Simulation summary

crystal  system  theory  remark  result
Si$_6$Se$_{94}$ glass (at.%)  -  r2SCAN+rVV10  a learned potential made the glass; this method failed its lab check; its conductivities tend to be low  thermal conductivity at 600 K from Allen-Feldman theory 0.135 W m-1 K-1
Ga$_8$Te$_{80}$S$_{12}$ glass (at.%)  -  r2SCAN+rVV10  a learned potential made the glass; the alloy has partly unmixed; its conductivities tend to be high  Cahill–Pohl κ$_{min}$ at room temperature 0.24 W m-1 K-1; Cahill–Pohl κ$_{min}$(T → ∞) 0.25 W m-1 K-1; longitudinal sound speed c$_L$ 2.26 km s⁻¹; transverse elastic wave velocity 1.20 km s⁻¹
B$_{0.66}$Zr$_{0.16}$Al$_{0.13}$Si$_{0.05}$O$_{0.84}$N$_{0.51}$ glass  -  r2SCAN+rVV10  a learned potential made the glass  longitudinal sound speed c$_L$ 6.54 km s⁻¹; transverse elastic wave velocity 3.47 km s⁻¹
(SiO$_2$)$_{0.734}$(Al$_2$O$_3$)$_{0.107}$(P$_2$O$_5$)$_{0.077}$(MgO)$_{0.083}$ glass  -  r2SCAN+rVV10  a learned potential made the glass  harmonic c$_V$ at 500 K 0.977 J/(g K); harmonic c$_V$ at 600 K 1.04 J/(g K)
(SiO$_2$)$_{0.89}$(SrO)$_{0.11}$ glass  -  r2SCAN+rVV10  a learned potential made the glass  dens. 2.49 g/cm³
glassy Mo$_{62}$Si$_{10}$B$_{28}$ (at.%)  -  r2SCAN meta-GGA  a learned potential made the glass; not converged  thermopower at room temperature -2.7 uV/K
(Ta$_2$O$_5$)$_{0.48}$(Al$_2$O$_3$)$_{0.146}$(ZrO$_2$)$_{0.293}$(BaO)$_{0.081}$ glass  -  r2SCAN+rVV10  a learned potential made the glass  Cahill–Pohl κ$_{min}$ at room temperature 0.84 W m-1 K-1; Cahill–Pohl κ$_{min}$(T → ∞) 0.91 W m-1 K-1; longitudinal sound speed c$_L$ 4.44 km s⁻¹; transverse elastic wave velocity 2.41 km s⁻¹
amorphous Al71La15Ba14 oxynitride with 32% N  -  r2SCAN+rVV10  a learned potential made the glass  harmonic c$_V$ at 100 K 0.190 J/(g K); harmonic c$_V$ at 150 K 0.292 J/(g K); harmonic c$_V$ at 200 K 0.377 J/(g K); harmonic c$_V$ at 250 K 0.445 J/(g K); harmonic c$_V$ at room temperature 0.498 J/(g K); harmonic c$_V$ at 400 K 0.569 J/(g K)
amorphous Si54Y34Al12 oxynitride with 27% N  -  r2SCAN meta-GGA  a learned potential made the glass  formation energy -2.702 eV atom⁻¹
glassy Fe$_{75}$Ta$_7$B$_{18}$ (at.%)  -  r2SCAN meta-GGA  a learned potential made the glass; this method failed its lab check  phononic thermal conductivity k$_{ph}$ at room temperature 0.74 W m-1 K-1
Si$_{0.95}$Mg$_{0.05}$O$_{1.52}$N$_{0.29}$ glass  -  r2SCAN+rVV10  a learned potential made the glass; the cells have voids  mean Born charge of Mg 2.00 e; mean Born charge of N -1.97 e; mean Born charge of O -1.68 e; mean Born charge of Si 3.17 e
(Nb$_2$O$_5$)$_{0.307}$(TiO$_2$)$_{0.497}$(SiO$_2$)$_{0.196}$ glass  -  r2SCAN+rVV10  a learned potential made the glass  mean Born charge of Nb 6.09 e; mean Born charge of O -2.41 e; mean Born charge of Si 4.07 e; mean Born charge of Ti 5.09 e
O$_{60}$In$_{40}$ glass  Mo$_\text{In}$, mean over sites  HSE06 hybrid DFT  this method missed its lab check; a learned potential made the glass; only 1 of 6 sites gave a value  vertical charge transition level above the VBM, charge +3 to +2 2.36 eV; vertical transition level (+3 → +2), depth below the conduction band minimum -0.27 eV
(Ta$_2$O$_5$)$_{0.59}$(Al$_2$O$_3$)$_{0.28}$(Bi$_2$O$_3$)$_{0.13}$ glass  -  r2SCAN+rVV10  a learned potential made the glass  harmonic c$_V$ at 100 K 0.137 J/(g K); harmonic c$_V$ at 150 K 0.200 J/(g K); harmonic c$_V$ at 200 K 0.251 J/(g K); harmonic c$_V$ at 250 K 0.290 J/(g K); harmonic c$_V$ at room temperature 0.320 J/(g K); harmonic c$_V$ at 400 K 0.360 J/(g K)
an amorphous solid of 24.0% Y2O3, 21.0% Al2O3, 55.0% SiO2 by moles  -  r2SCAN+rVV10  a learned potential made the glass  dens. 3.51 g/cm³
amorphous Hf31Al30La20Ti19 oxide  -  r2SCAN meta-GGA  a learned potential made the glass  low-frequency dielectric constant 17.271
glassy Ta$_{50}$Al$_{50}$  -  r2SCAN meta-GGA  a learned potential made the glass; some cells are partly ordered; this method failed its lab check  thermal conductivity at room temperature 3.88 W m-1 K-1; electronic thermal conductivity κ$_e$ at room temperature 3.49 W m-1 K-1; phononic thermal conductivity k$_{ph}$ at room temperature 0.39 W m-1 K-1
(La$_2$O$_3$)$_{0.449}$(Al$_2$O$_3$)$_{0.246}$(SrO)$_{0.305}$ glass  -  r2SCAN+rVV10  a learned potential made the glass  dens. 5.22 g/cm³
(SiO$_2$)$_{0.802}$(Al$_2$O$_3$)$_{0.156}$(P$_2$O$_5$)$_{0.042}$ glass  -  r2SCAN meta-GGA  a learned potential made the glass  low-frequency dielectric constant 4.176
Si$_{0.59}$Sc$_{0.24}$Ta$_{0.12}$Sr$_{0.05}$O$_{1.67}$N$_{0.15}$ glass  -  r2SCAN meta-GGA  a learned potential made the glass  formation energy -2.932 eV atom⁻¹
Ge$_{41}$Te$_{33}$S$_{26}$ glass (at.%)  -  r2SCAN meta-GGA  a learned potential made the glass  low-frequency dielectric constant 17.511
N$_{55}$Si$_{45}$ glass (ρ = 3.016 g/cm³)  -  r2SCAN+rVV10  a learned potential made the glass  mean Born charge of N -2.59 e; mean Born charge of Si 3.16 e
Al$_{50}$N$_{50}$ glass  Ti$_\text{Al}$, mean over sites  HSE06 hybrid DFT  this method failed its lab check in oxides; a learned potential made the glass; only 2 of 6 sites gave a value  U_eff = E(q+1) + E(q−1) − 2E(q) at q = 0 1.16 eV
Si$_{0.87}$Al$_{0.13}$O$_{1.46}$N$_{0.32}$ glass  -  r2SCAN+rVV10  a learned potential made the glass  mass density ρ$_m$ 2.485 g/cm³; elastic modulus (E) 106.010 GPa; average number of nearest neighbors per cation 4.009; average bond length 1.664 angstrom; formation energy -2.570 eV atom⁻¹